formula  system  functional  remark  areal number density of film Hf to electrode W contacts [per nm²]  minimum distance between Hf in the film and W in the electrode [angstrom]  average Hf(film)–W(electrode) bond length [angstrom]
W/o-Hf0.5Zr0.5O2/W stack in short circuit ((001)-oriented Pca2_1 film, (110)-oriented metal)  10 cation planes thick, ordered alloy, bcc W strained to fit the film, abrupt single-domain model, polarization counted from cubic fluorite, at the interface that the polarization points away from  r²SCAN+rVV10  not checked against measurements  15.1  2.95  3.52